Simulation summary

| crystal | symmetry | theory | 4s-projected electron count per Ga site in the occupied bands | mean energy of the filled gallium 4s states measured from the Fermi level [eV] | 4p-projected electron count per Ga site in the occupied bands | mean energy of the filled gallium 4p states measured from the Fermi level [eV] | 4s-projected electron count per Ge site in the occupied bands | mean energy of the filled germanium 4s states measured from the Fermi level [eV] |
|---|---|---|---|---|---|---|---|---|
| La2Ir3GaGe4 | P-4m2 | r²SCAN | 1.1 | -7.05 | 2.1 | -4.40 | 1.3 | -9.19 |